formula & system & method & remark & log10 of the net rate per site in s⁻¹ at 150 °C, for this reaction in the absence of competing ones & log10 of the net rate per site in s⁻¹ at 250 °C, for this reaction in the absence of competing ones & log10 of the net rate per site in s⁻¹ at 350 °C, for this reaction in the absence of competing ones & log10 of the net rate per site in s⁻¹ at 450 °C, for this reaction in the absence of competing ones \\
\hline
amorphous HfO2 with 6.7 OH per nm² & reaction O-H* + Y(MeCp)3 → O-Y(MeCp)2* + MeCpH (Y(MeCp)3 = tris(methylcyclopentadienyl)yttrium), 1.19 nm² cell, gas at 10 Pa & transition-state theory on HSE06-D3(BJ)//r2SCAN+rVV10 & r2SCAN+rVV10 missed its lab check on sticking probabilities; a lower path may exist; crowded by its periodic images; one patch of a glass that a learned potential made & 4.1 & 4.1 & 4.1 & 3.9 \\